With r2SCAN, we obtain for an O atom (bonded to 2 In and 2 Ga; 3.30 Å from the defect) at an O vacancy holding two H (charge +2; as one H on metal and a hydroxyl; the missing O was bonded to 1 In, 1 Ga and 2 Zn; nearest metals Ga at 1.8 Å, Zn at 2.1 Å, In at 2.3 Å, Zn at 2.5 Å and Zn at 3.3 Å) in a-InGaZnO₄ (cooling rate 270 K/ps) (remark: not checked against measurements; a learned potential made the glass; without the cell's charged background, about 0.2 eV higher per unit of positive charge; with the core hole its sign may differ) an O 1s BE shift (initial state only) vs. mean O BE of the defect-free film of 0.27 eV and an initial-state chemical shift of the O 1s XPS binding energy from the same atom's defect-free value of -0.28 eV.